Calculated properties

We ran DFT (PBE) on the (100) surface of Pd5Cu2 [C2/m] (10.9 Å film) and found that its workfunction is 4.90 eV. We ran DFT (PBEsol) on the (0001) surface of C40 CrSi2 [P6222] (6.3 Å film) and found that its workfunction is 4.32 eV. In experiments on CrSi2 (P6222), the work function is 3.78 eV. We ran rVV10 on a two-dimensional crystal of Al2InP3 [P3m1, no. 156] (2L) (remark: doubtful) and found that its workfunction is 5.75 eV. When the (001) surface of YCrO4 [I41/a] (11.1 Å film) is calculated with DFT (PBEsol), the workfunction is 4.84 eV. We ran DFT (PBE) on a (010) surface slab of MgO4Zn3 (~8 Å thick ({110} of the parent tetragonal lattice), outermost Zn replaced by Cd) and found that its workfunction is 5.61 eV. We ran DFT (PBEsol) on a Cl atom occupying a Se lattice site (Cl_Se) (next to 1 Hf and 2 Ta) in a sheet of HfSe4Ta (dopant: Cl, 6.25%) and found that its workfunction is 4.91 eV. When a neutral vacancy on the S sublattice (V_S) (4-fold site) in a sheet of Ga2NiS4 (28-site supercell) is calculated with DFT (r2SCAN) (remark: doubtful), the workfunction is 5.45 eV. We ran DFT (PBEsol) on a (100) surface slab of Si2TiZr (around 10 Å in thickness, indices relative to the ordered structure's axes, outermost Zr exchanged for Ta) and found that its workfunction is 4.14 eV. We ran DFT (PBEsol) on a CGeMn2Y(100) slab [Cmcm, no. 63] (film 5.6 angstroms in thickness) and found that its workfunction is 4.01 eV. When Sb substituting for Nb in a sheet of Nb2CS2 (1 in 14) is calculated with DFT (LDA) (remark: doubtful), the workfunction is 5.70 eV. When a trigonal Te(10-11) slab [P3121, no. 152] (film 5.3 angstroms in thickness) is calculated with DFT (r2SCAN), the workfunction is 5.21 eV. Experimentally, Te (P3121) has a work function of 4.8 eV (approximate value). We ran DFT (PBE) on an AuBiCuSn(11-20) slab [P3m1, no. 156] (film 6.7 angstroms in thickness) and found that its workfunction is 4.44 eV. When an orthorhombic SiSr2(010) slab (film 7.7 angstroms in thickness) is calculated with DFT (PBEsol), the workfunction is 2.75 eV. When a FeB-type BMn(001) slab [Pnma, no. 62] (film 6.1 angstroms in thickness) is calculated with DFT (PBEsol), the workfunction is 4.90 eV. We ran DFT (LDA) on an As2CaCo2(101) slab [I4/mmm, no. 139] (film 3.7 angstroms in thickness) and found that its workfunction is 4.74 eV. We ran DFT (PBEsol) on a Co2Ge2La(100) slab [I4/mmm, no. 139] (film 4.0 angstroms in thickness) and found that its workfunction is 3.99 eV. When a neutral vacancy on the Sn sublattice (V_Sn) in a sheet of OSn (36-site supercell) is calculated with DFT (LDA), the workfunction is 5.49 eV. We ran rev-vdW-DF2 on an eta-Hf3N2(11-20) slab [R-3m, no. 166] (film 6.4 angstroms in thickness) and found that its workfunction is 3.44 eV. We ran DFT (PBEsol) on a CoCu(11-20) slab [P-6m2, no. 187] (film 3.7 angstroms in thickness) and found that its workfunction is 4.26 eV. We ran DFT (PBE) on a (010) surface slab of RuTe2 (around 13 Å in thickness) and found that its workfunction is 4.61 eV. When a (100) surface slab of Sn (thickness of about 12 Å, with substitution of the outermost Sn by In) is calculated with DFT (PBEsol), the workfunction is 4.05 eV. We ran r2SCAN+rVV10 on a two-dimensional crystal of ReSSe [P-3m1, no. 164] (4L) and found that its workfunction is 4.36 eV. When an AsTeTi(100) slab [Immm, no. 71] (film 3.5 angstroms in thickness) is calculated with DFT (PBEsol), the workfunction is 4.50 eV. We ran DFT (PBEsol) on a SeSn3Te2(10-10) slab [P-3m1, no. 164] (film 3.8 angstroms in thickness) and found that its workfunction is 4.31 eV. We ran PBE+D3(BJ) on a two-dimensional crystal of Mo2STe7W2 [Pm, no. 6] (2L) (remark: doubtful) and found that its workfunction is 4.41 eV. We ran DFT (r2SCAN) on a (001) film of CaAg (about 14 Å thick, with Au for the outermost Ag) and found that its workfunction is 3.01 eV. We ran DFT (PBEsol) on a Si2Sn(100) slab [I4/mmm, no. 139] (film 5.0 angstroms in thickness) and found that its workfunction is 4.39 eV. We ran DFT (r2SCAN) on a CN2Nb2W(11-20) slab [P3m1, no. 156] (film 8.8 angstroms in thickness) and found that its workfunction is 4.30 eV. We ran SCAN on a two-dimensional crystal of Br3Cl3V2 (remark: doubtful: the cells may differ in a second way, such as a distortion that only some of them made, so their differences needn't come from the stated change) and found that its workfunction is 6.37 eV. We ran DFT (PBEsol) on a (110) surface slab of CoSi2 (around 8 Å in thickness) and found that its workfunction is 5.04 eV. When a two-dimensional crystal of BiNbSe4 is calculated with WC, the workfunction is 5.63 eV. When a TaW(100) slab [Cmmm, no. 65] (film 11.2 angstroms in thickness) is calculated with DFT (PBEsol), the workfunction is 4.11 eV.